Calculated properties

Crystal	Symmetry	Theory	Result
CaLaPd5As2	P4/mmm	r²SCAN	electrons per atom (filled shells, La 5d) 2.0; band centre from the Fermi level (filled shells, La 5d) -3.11 eV; electrons per atom (filled shells, La 4f) 0.2; band centre from the Fermi level (filled shells, La 4f) -2.48 eV; electrons per atom (filled shells, Pd 4d) 9.4; band centre from the Fermi level (filled shells, Pd 4d) -3.06 eV
AuCu3-type ScIn3	Pm-3m	r²SCAN	electrons per atom (filled shells, Sc 3d) 2.0; band centre from the Fermi level (filled shells, Sc 3d) -1.75 eV; electrons per atom (filled shells, In 5s) 1.1; band centre from the Fermi level (filled shells, In 5s) -5.70 eV; electrons per atom (filled shells, In 5p) 2.1; band centre from the Fermi level (filled shells, In 5p) -3.52 eV
NiGaSi	P4/nmm	r²SCAN	electrons per atom (filled shells, Ni 3d) 8.9; band centre from the Fermi level (filled shells, Ni 3d) -2.87 eV; electrons per atom (filled shells, Ga 4s) 1.1; band centre from the Fermi level (filled shells, Ga 4s) -7.07 eV; electrons per atom (filled shells, Ga 4p) 2.2; band centre from the Fermi level (filled shells, Ga 4p) -4.10 eV
tetragonal Cu12Ga3Al	P4/mmm	r²SCAN	electrons per atom (filled shells, Al 3p) 2.7; band centre from the Fermi level (filled shells, Al 3p) -4.16 eV
triclinic C10H8MnN6O4S2	P-1	r2SCAN+rVV10	electrons per atom (filled shells, Mn 3d) 5.1; band centre from the valence band top (filled shells, Mn 3d) -2.22 eV; electrons per atom (filled shells, C 2p) 2.4; band centre from the valence band top (filled shells, C 2p) -6.38 eV; electrons per atom (filled shells, O 2p) 4.5; band centre from the valence band top (filled shells, O 2p) -4.54 eV
rhombohedral Bi4Co6O19	R3	r2SCAN+U	electrons per atom (filled shells, Bi 6s) 1.8; band centre from the Fermi level (filled shells, Bi 6s) -8.53 eV; electrons per atom (filled shells, Bi 6p) 1.2; band centre from the Fermi level (filled shells, Bi 6p) -3.79 eV; electrons per atom (filled shells, Co 3d) 6.9; band centre from the Fermi level (filled shells, Co 3d) -3.68 eV
hexagonal TiPdAs	P-62m	r²SCAN	electrons per atom (filled shells, As 4p) 3.9; band centre from the Fermi level (filled shells, As 4p) -4.76 eV
rhombohedral Y8CN3S4	R-3m	r²SCAN	electrons per atom (filled shells, Y 4d) 1.7; band centre from the Fermi level (filled shells, Y 4d) -3.58 eV; electrons per atom (filled shells, C 2p) 3.4; band centre from the Fermi level (filled shells, C 2p) -2.33 eV; electrons per atom (filled shells, N 2p) 4.2; band centre from the Fermi level (filled shells, N 2p) -3.74 eV
tetragonal Ba2RhPd3Ge4	P-4m2	r²SCAN	electrons per atom (filled shells, Ge 4s) 1.6; band centre from the Fermi level (filled shells, Ge 4s) -8.51 eV; electrons per atom (filled shells, Ge 4p) 2.9; band centre from the Fermi level (filled shells, Ge 4p) -2.92 eV
CrPt12Cu3	P4/mmm	r²SCAN	electrons per atom (filled shells, Cr 3d) 4.9; band centre from the Fermi level (filled shells, Cr 3d) -2.28 eV; electrons per atom (filled shells, Pt 5d) 9.0; band centre from the Fermi level (filled shells, Pt 5d) -3.51 eV; electrons per atom (filled shells, Cu 3d) 9.7; band centre from the Fermi level (filled shells, Cu 3d) -2.33 eV
orthorhombic Mg2Pt5Si	Pbam	r²SCAN	electrons per atom (filled shells, Pt 5d) 9.2; band centre from the Fermi level (filled shells, Pt 5d) -3.70 eV; electrons per atom (filled shells, Si 3p) 3.0; band centre from the Fermi level (filled shells, Si 3p) -5.16 eV
orthorhombic Na9Co2O7	Pca2_1	r2SCAN+U	electrons per atom (filled shells, Co 3d) 7.0; band centre from the valence band top (filled shells, Co 3d) -3.73 eV; electrons per atom (filled shells, O 2p) 5.3; band centre from the valence band top (filled shells, O 2p) -2.21 eV
triclinic CuC3N3H4Br	P-1	r2SCAN+rVV10	electrons per atom (filled shells, Cu 3d) 9.8; band centre from the valence band top (filled shells, Cu 3d) -0.79 eV; electrons per atom (filled shells, C 2p) 2.3; band centre from the valence band top (filled shells, C 2p) -7.07 eV; electrons per atom (filled shells, N 2p) 2.8; band centre from the valence band top (filled shells, N 2p) -6.17 eV
orthorhombic Ni7Si2P5	Pbcn	r²SCAN	electrons per atom (filled shells, Ni 3d) 8.8; band centre from the Fermi level (filled shells, Ni 3d) -2.96 eV; electrons per atom (filled shells, Si 3p) 2.8; band centre from the Fermi level (filled shells, Si 3p) -4.22 eV; electrons per atom (filled shells, P 3p) 3.7; band centre from the Fermi level (filled shells, P 3p) -5.05 eV
triclinic calcium arsenate fluoride	P-1	r²SCAN	electrons per atom (filled shells, F 2p) 5.8; band centre from the valence band top (filled shells, F 2p) -2.26 eV
tetragonal Ni15AlSn4	P4/mmm	r²SCAN	electrons per atom (filled shells, Sn 5p) 2.9; band centre from the Fermi level (filled shells, Sn 5p) -4.54 eV
tetragonal RbK2OBr	P4/mmm	r2SCAN+rVV10	electrons per atom (filled shells, Rb 4p) 6.0; band centre from the valence band top (filled shells, Rb 4p) -11.57 eV; electrons per atom (filled shells, K 3p) 6.0; band centre from the valence band top (filled shells, K 3p) -14.32 eV; electrons per atom (filled shells, O 2p) 5.4; band centre from the valence band top (filled shells, O 2p) -0.66 eV
orthorhombic CuAsO3	Pmma	r2SCAN+rVV10	electrons per atom (filled shells, O 2p) 5.0; band centre from the Fermi level (filled shells, O 2p) -4.85 eV
hexagonal In3Sb	P6_3/mmc	r2SCAN+rVV10	electrons per atom (filled shells, Sb 5p) 3.2; band centre from the Fermi level (filled shells, Sb 5p) -2.72 eV
monoclinic NaTcH2Cl8	C2/m	r2SCAN+rVV10	electrons per atom (filled shells, Tc 4d) 5.0; band centre from the Fermi level (filled shells, Tc 4d) -3.40 eV; electrons per atom (filled shells, H 1s) 0.4; band centre from the Fermi level (filled shells, H 1s) -5.50 eV; electrons per atom (filled shells, Cl 3p) 5.3; band centre from the Fermi level (filled shells, Cl 3p) -2.16 eV
tetragonal AuIn2Se4	I-4	r2SCAN+rVV10	electrons per atom (filled shells, Au 5d) 9.5; band centre from the Fermi level (filled shells, Au 5d) -3.41 eV; electrons per atom (filled shells, In 5s) 1.0; band centre from the Fermi level (filled shells, In 5s) -5.96 eV; electrons per atom (filled shells, In 5p) 1.6; electrons per atom (filled shells, Se 4p) 4.5
Tl2MnBr3F	Immm	r2SCAN+U+rVV10	electrons per atom (filled shells, Tl 6s) 1.9; band centre from the valence band top (filled shells, Tl 6s) -3.72 eV; electrons per atom (filled shells, Tl 6p) 0.7; band centre from the valence band top (filled shells, Tl 6p) -2.52 eV; electrons per atom (filled shells, Mn 3d) 5.2; band centre from the valence band top (filled shells, Mn 3d) -2.77 eV
BaMn3(P2O7)2	P21/c	r2SCAN+U	electrons per atom (filled shells, O 2p) 5.1; band centre from the valence band top (filled shells, O 2p) -4.18 eV
tetragonal CrMnFe	I4mm	r²SCAN	electrons per atom (filled shells, Cr 3d) 5.1; band centre from the Fermi level (filled shells, Cr 3d) -2.78 eV; electrons per atom (filled shells, Mn 3d) 5.7; band centre from the Fermi level (filled shells, Mn 3d) -2.69 eV; electrons per atom (filled shells, Fe 3d) 6.7; band centre from the Fermi level (filled shells, Fe 3d) -3.11 eV
monoclinic KLiMgS2	C2/m	r²SCAN	electrons per atom (filled shells, K 3p) 6.0; band centre from the valence band top (filled shells, K 3p) -12.82 eV; electrons per atom (filled shells, S 3p) 5.4; band centre from the valence band top (filled shells, S 3p) -1.04 eV
Eu3In2P4	Pnnm	r2SCAN+rVV10	electrons per atom (filled shells, Eu 5d) 1.6; electrons per atom (filled shells, Eu 4f) 6.9; band centre from the Fermi level (filled shells, Eu 4f) -0.42 eV; electrons per atom (filled shells, In 5s) 0.9; band centre from the Fermi level (filled shells, In 5s) -7.26 eV; electrons per atom (filled shells, In 5p) 1.7
monoclinic La6Ru2In	C2/m	r²SCAN	electrons per atom (filled shells, La 5d) 2.2; band centre from the Fermi level (filled shells, La 5d) -1.59 eV; electrons per atom (filled shells, La 4f) 0.2; band centre from the Fermi level (filled shells, La 4f) -1.44 eV; electrons per atom (filled shells, Ru 4d) 7.3; band centre from the Fermi level (filled shells, Ru 4d) -2.13 eV
tetragonal LaCoRuSi2	I-4m2	r²SCAN	electrons per atom (filled shells, La 5d) 2.2; band centre from the Fermi level (filled shells, La 5d) -2.91 eV; electrons per atom (filled shells, La 4f) 0.2; band centre from the Fermi level (filled shells, La 4f) -2.07 eV; electrons per atom (filled shells, Co 3d) 8.0; band centre from the Fermi level (filled shells, Co 3d) -1.80 eV
tetragonal Pr2Pd2Pb	P4/mbm	r²SCAN	electrons per atom (filled shells, Pb 6p) 2.8; band centre from the Fermi level (filled shells, Pb 6p) -2.21 eV
Co4InS8	F-43m	r²SCAN	electrons per atom (filled shells, Co 3d) 7.6; band centre from the Fermi level (filled shells, Co 3d) -1.59 eV; electrons per atom (filled shells, In 5s) 1.0; band centre from the Fermi level (filled shells, In 5s) -7.16 eV; electrons per atom (filled shells, In 5p) 1.6; electrons per atom (filled shells, S 3p) 4.5
orthorhombic FrCuGaF6	Imma	r²SCAN	electrons per atom (filled shells, Cu 3d) 9.1; band centre from the valence band top (filled shells, Cu 3d) -2.11 eV; electrons per atom (filled shells, Ga 4s) 0.4; band centre from the valence band top (filled shells, Ga 4s) -7.73 eV; electrons per atom (filled shells, Ga 4p) 0.6; band centre from the valence band top (filled shells, Ga 4p) -5.72 eV
orthorhombic CaYAg4	Cmmm	r²SCAN	electrons per atom (filled shells, Y 4d) 2.4; band centre from the Fermi level (filled shells, Y 4d) -1.90 eV; electrons per atom (filled shells, Ag 4d) 9.8; band centre from the Fermi level (filled shells, Ag 4d) -4.96 eV